Compound & Method & Remark & Energy of reaction with all species adsorbed separately [eV] \\
\hline
reaction Ru(Cp)* + H* → Ru* + CpH* on Ru(0001) & rev-vdW-DF2 & this method puts whole depositions too far uphill & 0.64 \\
surface reaction CH$_2$C(O)O(ads) + O(ads) → CHC(O)O(ads) + OH(ads) on Mo(321) & RPBE//rev-vdW-DF2 & not checked against measurements & 0.23 \\